DFT results

2-atom Rh cluster on α-cristobalite SiO2(101) at 4.9 Cl nm⁻², lowest-lying isomer found, unreacted with the support
functional: DFT-PBEsol
remark: the same calculation in r2SCAN+rVV10 missed its lab check; rests on an intact structure that is metastable against reacting with the surface; the flat form may be barely stable, or a saddle
binding energy per atom against isolated adatoms (positive if bound): 0.39 eV
energy to detach one atom as an isolated adatom: 0.77 eV
energy per atom relative to the bulk metal: 4.03 eV
binding energy per atom against free atoms (positive if bound): 2.65 eV